| Formula | Case | Functional | Minimum bond length from adsorbed-species oxygen to surface molybdenum [angstrom] | Length of the C–H bond in the adsorbed state [angstrom] | Length of the C–O bond in the adsorbed state [angstrom] |
|---|---|---|---|---|---|
| CH$_{3}$O on Br/Mo(110) at an Br precoverage of 6.2 atoms/nm² | 1.12 nm² of surface per periodic cell | rev-vdW-DF2 | 2.13 | 1.10 | 1.44 |